rhombohedral Ga4Ge3Rh3 (R-3m, no. 166)
functional: PBEsol
formation energy: -0.5 eV/atom

monoclinic Na2O3P (C2/m, no. 12)
functional: r2SCAN
formation energy: -2.3 eV/atom

tetragonal BaFe2O6Sr (P4/mmm, no. 123)
functional: r2SCAN
formation energy: -2.2 eV/atom

orthorhombic Mo4P5Re (Amm2, no. 38)
functional: r2SCAN
formation energy: -0.6 eV/atom

monoclinic H5LaSr (Cc, no. 9)
functional: r2SCAN
formation energy: -0.7 eV/atom

trigonal CeH2O6P2 (P-3m1, no. 164)
functional: r²SCAN+rVV10
formation energy: -2.3 eV/atom

rhombohedral Nd4O12Ti3 (R-3, no. 148)
functional: r2SCAN
formation energy: -3.6 eV/atom

orthorhombic Se4SnSr3 (Pmm2, no. 25)
functional: r²SCAN+rVV10
formation energy: -1.9 eV/atom

orthorhombic BOsSiW (Cmcm, no. 63)
functional: r2SCAN
formation energy: -0.2 eV/atom

Pt2InSn2 (P-3m1)
functional: r2SCAN
formation energy: -0.4 eV/atom

trigonal Ni4Sc3Sn3 (P3m1, no. 156)
functional: r2SCAN
formation energy: -0.6 eV/atom

cubic MgPt2Sb (Fm-3m, no. 225)
functional: r2SCAN
formation energy: -0.5 eV/atom

orthorhombic La2NiO4 (Immm, no. 71)
functional: r²SCAN+U
formation energy: -3.0 eV/atom

LaBi2O4I (P4/mmm)
functional: HSE06+D3
formation energy: -2.0 eV/atom

1T-CCl2Sc2
functional: r²SCAN+rVV10
formation energy: -1.9 eV/atom

SrLa4Y5 (P-6m2)
functional: PBE
formation energy: 0.0 eV/atom